- protolytic elimination of HCl from ZrCl3I + HI to form ZrCl2I2 in the gas phase: ωB97X-D3(BJ) internuclear separation of the reacting Zr–Cl bond in the first reactant 2.31 angstrom, MBO(Zr–Cl) for the reacting bond in the first reactant 1.13, atomic charge of Zr in the first reactant from Hirshfeld population analysis 0.56 e, internuclear distance of the reacting H–I bond in the second reactant 1.61 angstrom, Mayer bond index for the H-I bond that reacts in the second reactant 0.99
- pre-reactive complex for gas-phase ligand exchange between ZrH3Cl and SiH4 to form ZrH4 and SiH3Cl, spin singlet: ωB97X-D3(BJ) Zr-Cl bond length (bond that breaks during the reaction) 2.34 angstrom, zirconium-chlorine bond order from Mayer analysis for the bond that the reaction breaks 1.06, Si-H bond length (bond that breaks during the reaction) 1.50 angstrom, silicon-hydrogen bond order from Mayer analysis for the bond that the reaction breaks 0.76, r_Zr–H (bond formed during the reaction) 2.21 angstrom, Zr-H MBO (bond formed on reaction) 0.18